Simulation summary

r²SCAN+rVV10 predicts that orthorhombic intermetallic Ba3MgTl [Pmc21] has a density of 4.67 g/cm^3, a ΔE vs. competing phases of 65 meV atom⁻¹, a cohesive energy of 2.39 eV per atom and a density of states at the Fermi level of 0.84 per eV per atom.
DFT (r2SCAN) predicts that tetragonal Tm2GeS [I41/amd] has a formation energy per atom of -1.70 eV per atom.
HSE06+D3 gives HgInPSe [R3m] a net spin moment of 0.00 μB/atom.
r²SCAN, with the LDA for the positron gives tetragonal intermetallic ScPd6Bi [P4/mmm] (vacancy: Pd2) a defect-free positron lifetime τ_bulk of 113 ps and a share of the positron within 2 Å of the missing Pd2 of 72 %.
DFT (r2SCAN) predicts that triclinic strontium iron nitride Sr2FeN2 [P-1] has a formation energy per atom of -0.74 eV per atom.
the RPA on parting layers (on PBEsol's orbitals, with r²SCAN+rVV10's spacing and relaxation) predicts that trigonal cadmium hydroxide [P-3m1] has a RPA exfoliation energy of 25.6 meV/Å^2.
r²SCAN+rVV10 predicts that monoclinic strontium yttrium manganese antimonide Sr8YMn15Sb16 [Cm] has an atomic volume of 28.2 A^3/atom.
DFT (r2SCAN) predicts that TiTa2 [P42/mnm] has a bulk modulus B0 of 174 GPa.
learned potential, on a structure that it relaxed and DFT didn't predicts that the tetragonal intermetallic HfNi2Rh(111) surface [P4/mmm] has a N adsorption energy from a machine-learned potential (geometry optimized with that potential, not DFT) of -0.36 eV, an O adsorption energy from a machine-learned potential (geometry optimized with that potential, not DFT) of -0.91 eV and an E_ads(N) − E_ads(O) from an MLIP (MLIP-relaxed structure, no DFT relaxation) of 0.548 eV.
r²SCAN, for its lowest face gives hexagonal cesium graphite [P6/mmm] a specific surface energy of 0.21 J m-2 and a work function Φ of 2.86 eV.
DFT (r2SCAN) gives orthorhombic holmium platinum germanide HoPtGe [Pnma] an atomic volume of 19.0 A^3/atom.
r²SCAN+rVV10 gives tetragonal lanthanum gallium antimonide La2GaSb4 [P-4m2] a bulk modulus B0 of 59 GPa.